Calculated properties

| crystal | case | functional | remark | Zn 2p3/2 core-level binding energy (CLBE, from the surface's pre-adsorption vacuum level, aligned to one measured peak) [eV] |
|---|---|---|---|---|
| amorphous InGaZnO4 with 6.9 OH per nm² | surface Zn atom (bonded to 3 O, and to O of the adsorbate; 3.4 Å below the adsorbate-free surface's top heavy atom) beside the adsorbed product of the step O-Zr(NEtMe)3* + H2O → O-Zr(NEtMe)2(OH)* + HNEtMe (earlier: Zr(NEtMe)4 binds at O-H and loses NEtMe as HNEtMe), coverage 0.86 per nm² | PBEsol ΔSCF on r2SCAN+rVV10 geometries | its lab check passed, but had no case like this; one small patch, and a learned potential made the glass; the surface is metastable, as it has a lower form; its calibration, in a metal, may not carry over; the product may have lower forms | 1025.77 |